PBEsol (partly with r²SCAN force constants) + T-matrix and Boltzmann transport predicts that a Li substitutional on C in 4H-SiC (4H crystal, defect of charge +1, Li shifted off the k-type C site as in a vacancy-interstitial complex, carrier-phonon scattering omitted, orientation-averaged) (remark: the same calculation in r2SCAN missed its lab check on dopants that give free carriers; the defect's scattering is probably a little low; from a small supercell, whose images affect the defect strongly; sensitive to a small gap between the defect's levels) has a lattice thermal conductivity (LTC) with 1 × 10^17 defects/cm^3 at T = 300 K of 422 W m⁻¹ K⁻¹, a κ_lat(300 K) at a defect concentration of 1×10¹⁸ cm⁻³ of 393 W m⁻¹ K⁻¹, a kL (300 K, defect conc. 1e19 cm⁻³) of 280 W m⁻¹ K⁻¹ and a 300 K lattice thermal conductivity at a defect density of 1E20 cm-3 of 126 W m⁻¹ K⁻¹.

binary-encounter-Bethe (BEB) theory on G0W0 levels//ωB97X-D3(BJ) gives gaseous InMe2(NH2) (name: amidodimethylindium) (remark: not checked against measurements) an electron energy at the peak of the ionisation cross section of 74 eV.

RPBE//rev-vdW-DF2 predicts that an adlayer of Al(CH₃) on Al-terminated D023-ZrAl₃(110) (lateral cell area: 1.47 nm²) (remark: not checked against measurements; lies above a mixture of thinner and denser layers in rev-vdW-DF2) has an adsorbate formation energy averaged over the layer, 2.7 nm⁻², with chemical potentials set by Al(s), CH₄(g) and H₂(g) of 0.39 eV.

r2SCAN predicts that a Zn atom (bonded to 4 O; 2.67 Å from the defect) at interstitial H (charge -1; as a hydroxyl; nearest metals Zn at 2.5 Å, Zn at 2.6 Å, Zn at 2.7 Å, Zn at 2.7 Å and In at 2.9 Å) in In-Zn-O in the amorphous phase (In:Zn at. ratio 1:3) (remark: such values missed their lab check; a learned potential made the glass; it may ionize in a larger cell; metals trap two of the electrons, and in HSE06 such forms are almost never as stable as charge +1; includes a lasting rearrangement of the glass) has a ⁶⁷Zn quadrupolar coupling constant C_Q of 11.0 MHz and an asymmetry parameter of the nuclear quadrupole interaction of 0.67.

ωB97M-V/SMD//B3LYP-D4 gives the first transition state in the aqueous cleavage of the Sn-O bond of Sn(CH3)(OH)2-OSn(OH)2CH3 (a cluster model of a tin-oxo resist) by Cl⁻ (3 further explicit waters, etchant at 1 mol/L, a path on which the metal first binds the new group; at this point: Sn-Cl forms) a Wiberg bond index of the Sn–O bond to the leaving group of 0.54 and a Wiberg bond index of the forming Sn–Cl bond of 0.13.

r²SCAN+rVV10 predicts that the band of the rock of CH3 bonded to C (the 2nd highest in wavenumber of 3 such; 2 modes per cell) at the reacting site before the step O-SiH2(NHtBu)* + H2O → O-SiH2(OH)* + tBuNH2 (earlier: SiH2(NHtBu)2 binds at O-H and loses NHtBu as tBuNH2) on amorphous InGaZnO₄ surface with 6.9 OH groups per nm² (A_cell = 1.2 nm²) (remark: such values missed their lab check in r2SCAN+rVV10; one small patch, and a learned potential made the glass) has a harmonic freq. (intensity-weighted avg.) of 1057 cm⁻¹ and a vibrational wavenumber in the harmonic approximation with hydrogen exchanged for deuterium of 834 cm⁻¹.

transition-state theory on rev-vdW-DF2//r²SCAN+rVV10 gives the reaction GeH4(g) + NH2* → NH(GeH3)* + H2(g) (exchange with a surface group; the molecule's Ge atom gives one of its own H atoms to the leaving group, and takes the surface's) at a surface Al atom on otherwise adsorbate-free AlN(101̄0) surface (adjacent N-H group, surface supercell of 1.23 nm²) (remark: not checked against measurements; a lower path may exist; the reference surface relaxed to a lower form; the surface rearranged as it relaxed) a common logarithm of the barrier-crossing frequency per free site, in s⁻¹, from the gas at 1 Torr and 1100 °C of -3.0, a common logarithm of the barrier-crossing frequency per free site, in s⁻¹, from the gas at 1 Torr and 1350 °C of -1.6, a common logarithm of the barrier-crossing frequency per free site, in s⁻¹, from the gas at 1 Torr and 1600 °C of -0.6, a log10 k (s⁻¹) for barrier crossing starting from an intermediate, 1100 °C of 3.4, a log10 k (s⁻¹) for barrier crossing starting from an intermediate, 1350 °C of 5.2 and a log10 k (s⁻¹) for barrier crossing starting from an intermediate, 1600 °C of 6.5.

r²SCAN ΔSCF on r²SCAN+rVV10 geometries gives a Cl atom (bonded to Mo; accepting an H bond from O) of intact adsorbed MoO2Cl2 on hydroxylated hexagonal La2O3(0001), with 10.0 OH per nm² (coverage 0.83 per nm²) (remark: its lab check passed, but had no case like this; one of several forms of this termination; the surface is metastable, as it has a lower form; partly dissociated, with a bond stretched by over 18%; a bond of the surface opens; a little less sure, as it converged slowly) an EB(Cl 2p3/2) (adsorbate-free surface E_vac = 0, calibrated to one experimental line) of 202.11 eV.